Formula	Case	Method	Remark	EB(Mo 3d5/2) (EF = 0, calibrated to one experimental line) [eV]	ΔEB(Mo 3d5/2) relative to the substrate line [eV]	Initial-state part of BE(Mo 3d5/2) − BE(substrate Mo 3d5/2) [eV]	Mo 3d5/2 final-state shift vs. the substrate line [eV]
bare Mo(110)	surface Mo atom (bonded to 10 Mo, and to Cl of the adsorbate; level with the adsorbate-free surface's top heavy atom; one of 10 alike) beside reacted WCl6 (split into Cl2W (on Mo) and 4 × Cl (on Mo)), coverage 0.89 per nm²	r2SCAN ΔSCF on r2SCAN+rVV10 geometries	its lab check passed, but had no case like this; other products may be lower	227.75	-0.15	-0.03	-0.12